Simulation summary

In3Al2P4Sb (Imm2), +1.6% uniaxial strain along [100] by SevenNet-0 (machine-learned potential) => volume per atom 26.0 Å³/atom
KH4WNS4 (I-4) by DFT-LDA => electron effective mass m* 0.89 m0
rhombohedral vanadium disulfide (R-3m), under biaxial strain of +1.6% in the (0001) plane, other dimensions fixed by r2SCAN+D3(BJ) => density of electronic states g(E) within roughly 0.2 eV on either side of the Fermi level 0.339 states/eV per atom, mean magnitude of the group velocity on the Fermi surface 2.036 10⁵ m/s, spin polarization around the Fermi energy 36.94 %, largest local magnetic moment (spin contribution) 1.030 μB, strain energy 0.391 meV per atom, avg. in-plane stress (+ = tension) -0.442 GPa
rhombohedral YGaH6 (R-3m) by SCAN+rVV10 => volume per atom 8.4 Å³/atom
tetragonal Y3RuAu2 (P4/mmm) by GGA-PBEsol => formation energy per atom -0.69 eV/atom
trigonal lutetium(III) selenide (P-3m1) by optB86b-vdW (remark: doubtful: it includes the strain energy of another functional's geometry) => energy difference ΔE with respect to the R-3c phase 39.69 meV per atom
orthorhombic PbSn3Te2Se2 (Cmmm) by MACE-MPA-0 (machine-learned potential) => G_VRH 19.76 GPa, E_Hill 50.84 GPa, highest Γ-point phonon frequency of the simulation cell 126.9 cm⁻¹, polycrystalline Poisson's ratio ν (Hill average) 0.287, longitudinal wave velocity of the polycrystalline aggregate 3.182 km/s, polycrystalline transverse sound velocity 1.740 km/s
tetragonal Co2NiAl (P4/mmm), under uniaxial strain of -3% in the [110] direction by r2SCAN meta-GGA => average Poisson strain 0.651 %
triclinic Cd4Hg2S4TeSe (P1), biaxially strained by +3% in the (001) plane by r2SCAN meta-GGA => first-shell Cd bond distance (max.) 2.831 Å, εzz (z normal to the (001) plane) -2.790 %
orthorhombic CoNiGeSi (Pmc21) by SevenNet-0 (machine-learned potential) => formation energy per atom -0.41 eV/atom
monoclinic Hf2Pt2ZnHg (C2/m) by r2SCAN+SOC => volume per atom 17.8 Å³/atom
tetragonal KCl2 (I4/mmm) by HLE16 => direction-averaged optical dielectric constant 2.597, long-wavelength refractive index n∞ averaged over polarisation directions 1.611, optical anisotropy Δn (ne − no) 0.674